DFT results

DFT (PBE) gives Mg6ZnO7 [R-3m, rhombohedral] (+1% biaxial strain in the (11-20) plane, other dimensions held) a hole mass (harmonic mean over directions) of 1.633 m_e, an energy relative to the unstrained cell of 2.073 meV/atom and a mean in-plane stress, positive in tension of 3.713 GPa.
DFT (r2SCAN) gives MnGaF5 [Cmcm] a magnetic moment of 0.00 μB per atom.
MACE-MPA-0 (machine-learned potential) gives La2Ti2O5S [P4/mmm, tetragonal] a lowest optical phonon at the zone centre (negative if imaginary) of -116.0 cm⁻¹.
PBEsol0 predicts that ordered In0.2Ga0.8Sb [I-4, tetragonal] has a calculated smallest direct gap of 1.266 eV.
PET-OMat-S (machine-learned potential) predicts that InNbS4 [R-3m, rhombohedral] (at 10 GPa) has a volume of 18.8 Å³ per atom.
DFT (PBEsol) predicts that Cd3S2Se [P3m1] (-1% uniaxial strain along [0001]) has a lattice constant a of 4.196 Å, a lattice constant c of 20.31 Å, a density of 5.151 g/cm³, a mean distance to the nearest neighbour of 2.544 Å, a shortest distance from Se to its first shell of neighbours of 2.603 Å and a longest distance from Se to its first shell of neighbours of 2.628 Å.
r2SCAN+rVV10 predicts that Mo2V2S7Se [Pm, monoclinic] has a density of states within about 0.4 eV of the Fermi level of 0.179 states/eV per atom, a spin polarisation near the Fermi level of -38.63 % and a largest spin moment on one atom of 0.962 μB.
DFT (PBEsol) gives Co2ZnGe [Fm-3m] a volume of 11.3 Å³ per atom.